Simulation summary

Within DFT (PBEsol), the (010) surface of BaNiF4 (space group Cmc21) (21.6 Å film) is found to have a magnetic moment of 0.3 μB per atom.

trigonal ZrTa$_{2}$Pt$_{2}$Se$_{10}$ (space group P$\bar{3}$m1) was studied in r²SCAN+D3(BJ), where its lattice constant a equals 3.636 Å and its lattice constant c equals 29.75 Å.

Within DFT (PBEsol), Ti substituting for Nb (site 3 of 3) in Nb7Au (space group P4/mmm) (1 in 28) is found to have a substitution energy of -0.2 eV.

A (100)-oriented surface of orthorhombic ordered In$_{0.5}$Ga$_{0.5}$S$_{0.5}$Se$_{0.5}$ (space group Pmn2$_{1}$) (5.8 Å slab) was studied in hybrid DFT (HSE06), where its ionization energy equals 6.0 eV.

A (110)-oriented surface of monoclinic Sr$_{8}$RhAu$_{2}$ (space group C2/m) (7.6 Å slab) was studied in rev-vdW-DF2 (remark: doubtful: it includes the strain energy of another functional's geometry), where its surface energy equals 0.5 J/m².

TaMo2SeS5 (space group Cm) was studied in r²SCAN+D3(BJ), where its formation energy equals -1.1 eV per atom.

Within r²SCAN+rVV10, a (001)-oriented surface of Gd2S3-type Y$_{2}$O$_{3}$ (19.2 Å slab) is found to have an electron affinity of 1.4 eV. Experiment gives Y2O3 (Ia-3) an electron affinity of 1.84 eV.

A (101)-oriented surface of tetragonal Au$_{2}$In (space group I4/mcm) (11.4 Å slab) was studied in DFT-LDA, where its density of states within about 0.2 eV of the Fermi level equals 0.376 states/eV per atom.

A (101)-oriented surface of tetragonal Ag$_{2}$Cu (space group P4/nmm) (8.2 Å slab) was studied in DFT (r2SCAN), where its surface energy equals 1.2 J/m².

Vanadium at the Fe position in L12 Fe$_{3}$Pt (substituted fraction x = 1/24) was studied in PBEsol+DMFT, where its largest lasting moment of a d shell in the paramagnet equals 2.150 μB and its largest instantaneous moment of a d shell equals 2.565 μB.

Within hybrid DFT (HSE06), trigonal Hf$_{3}$Zr$_{3}$IrSb$_{2}$ (space group P31m) is found to have a density of states within about 0.4 eV of the Fermi level of 0.513 states/eV per atom.

$\mathrm{P_{Te}}$ (next to 1 Ca and 5 La) in tetragonal CaLa$_{4}$Te$_{5}$ (space group I4/m) (substituted fraction x = 1/15) was studied in DFT (PBEsol), where its density of states within about 0.4 eV of the Fermi level equals 0.553 states/eV per atom.

Within hybrid DFT (HSE06), Hf4FePt (space group P4/mcc) is found to have a density of states within about 0.4 eV of the Fermi level of 0.696 states/eV per atom.

Within r²SCAN+rVV10, a (10$\bar{1}$0)-oriented surface of trigonal NiCu$_{5}$ (space group P$\bar{3}$m1) (8.7 Å slab) is found to have a computed band gap of 0.0 eV.

Within hybrid DFT (HSE06), neutral $\mathrm{v_{O}}$ (site 2 of 6) in angelellite (Fe$_{4}$As$_{2}$O$_{11}$) (periodic cell with 34 atoms) (remark: not the ground state; doubtful: the result may have an error that comes from the set-up or the analysis) is found to have a mean outward shift of the defect site's first shell of neighbours of -0.218 Å.

A (001)-oriented surface of monoclinic BaIn$_{3}$Bi$_{2}$ (space group C2/m) (7.9 Å slab) was studied in v2-sregTM, where its work function equals 2.9 eV.

A (100)-oriented surface of tetragonal Al$_{3}$B$_{2}$As$_{5}$ (space group I$\bar{4}$m2) (7.4 Å slab) was studied in DFT (PBEsol), where its ionization energy equals 4.7 eV.

A (100)-oriented surface of tetragonal BaAgSn (space group P4/nmm) (12.2 Å slab) was studied in hybrid DFT (HSE06) (remark: doubtful), where its density of states within about 0.2 eV of the Fermi level equals 0.373 states/eV per atom.

monoclinic ordered In$_{0.8}$Ga$_{0.2}$P$_{0.4}$As$_{0.6}$ (space group C2) was studied in DFT (r2SCAN), where its lattice constant a equals 13.23 Å, its lattice constant b equals 5.939 Å and its lattice constant c equals 9.370 Å.

Within DFT (r2SCAN), $\mathrm{Cu_{Ga}}$ in hexagonal CaRh$_{3}$GaGe (space group P$\bar{6}$m2) (substituted fraction x = 1/6) is found to have a lattice constant a of 5.632 Å, a lattice constant c of 3.717 Å, a mean distance from the doped site to its 6 nearest neighbours of 2.490 Å and a change in volume per atom of -0.396 %.

$\mathrm{F_{O}}$ in monoclinic GeCu$_{2}$O$_{4}$ (space group C2/c) (substituted fraction x = 1/16) was studied in DFT (r2SCAN), where its lattice constant a equals 7.943 Å, its lattice constant b equals 7.934 Å, its lattice constant c equals 6.211 Å, its mean distance from the doped site to its 3 nearest neighbours equals 2.108 Å and its change in volume per atom equals 1.127 %.

rhombohedral Zn$_{3}$Ga$_{5}$ (space group R$\bar{3}$m) was studied in BEEF-vdW, where its bulk modulus equals 44 GPa.

tetragonal NaAg$_{2}$Cl$_{3}$ (space group I4/mmm) was studied in hybrid DFT (HSE06), where its computed band gap equals 2.7 eV.

A (110)-oriented surface of tetragonal Nb$_{2}$Rh$_{2}$InSb (space group I$\bar{4}$2d) (6.5 Å slab) was studied in WC (remark: doubtful: it includes the strain energy of another functional's geometry), where its surface energy equals 2.1 J/m².